With LDA on r2SCAN+rVV10 geometries, we obtain for a free-standing (-111) film of 6 cation layers cut from monoclinic (P21/c) ZrO2 (with 2 H2O taken up on each face per 44 Å² cell) (remark: the same calculation in r2SCAN+rVV10 missed its lab check) a γ_surf (mean of both faces, relative to the crystal and free H2O at 0 K) of 0.12 J/m^2 and an adsorption energy per H₂O relative to the bare film (negative if favorable) of -1.631 eV.
With one-shot HSE06 on r2SCAN+rVV10 orbitals and geometries, we obtain for a free-standing HfO₂ slab (parent phase: antipolar orthorhombic Pbca, orientation: (100), cation layers: 6) (10.0 × 5.2 × 5.0 Å cell setting, surface peroxide formed by adding 1 O per face per 26 Å² cell) (remark: not checked against measurements) a γ_surf (mean of both faces, relative to the crystal and free O2 at 0 K) of 2.11 J/m^2, a relative energy ΔE taking the bulk m-phase (P21/c) and isolated O₂ at 0 K as zero of 633.3 meV per cation, a bulk energy of the parent phase with respect to monoclinic P21/c bulk of 56.9 meV per cation, a surface peroxide formation energy E_f per extra O atom (bare slab reference, O₂ reservoir, negative if favorable) of 0.245 eV and an IP − IP_bare (each from the bulk valence band edge and averaged over both faces) of -0.04 eV.
Calculations on an unsupported (111) nanosheet comprising 5 cationic layers of m-Hf₀.₅Zr₀.₅O₂ (P21/c) (alternately stacked Hf and Zr planes, NH replacing O at a coverage of 4 per 49 Å² cell on each face) with r2SCAN+rVV10 (remark: not checked against measurements) yield a γ_surf (mean of both faces, relative to the crystal and free NH3 and H2O at 0 K) of 3.07 J/m^2, an E_rel w.r.t. bulk monoclinic P21/c, NH₃(g) and H₂O(g) at 0 K of 938.3 meV per cation and a reaction energy relative to the bare film per O replaced by NH, with NH₃ consumed and H₂O released (negative if favorable) of 1.090 eV.